[r²SCAN] hexagonal Co3InSn2 (10-10) surface (P6/mmm): r2SCAN molecular adsorption energy of H2O = -0.57 eV
[r²SCAN] orthorhombic Sr2PdGe (Amm2), neutral strontium vacancy defect (VSr), μ_Sr at the Sr-rich limit: formation enthalpy = 1.80 eV
[r²SCAN] Li2HgHfF8 (I-4), (211) surface: surface energy = 0.58 J m-2
[r²SCAN] La4WSi5O18 (P1), no spin: calculated energy band gap = 0.95 eV
[HSE06] Dy2Sn2O7 (Fd-3m) (remark: 4f levels left out): calculated energy band gap = 4.54 eV
[DD-RSH-CAM with spin-orbit coupling] tetragonal Ag2MgSiSe4 (I-42m): calculated energy band gap = 2.32 eV
[HSE06] LiNbO3-type MgTiO3, neutral oxygen vacancy defect (VO), μ_O at the O-rich limit: formation enthalpy = 6.28 eV
[r²SCAN] tetragonal LiZrGa2 (P4/mmm): magnetic moment per atom = 0.00 Bohr magnetons per atom